DFT results

ωB97X-D3(BJ) gives gaseous Ni(CO)3(PMe3)⁻ (doublet, in loosely held pieces, anion of: tricarbonyl(trimethylphosphine)nickel) (remark: the ion is at best metastable) a minimum interatomic separation between Ni and C of 1.772 Å and a Ni-P internuclear distance of 4.559 Å.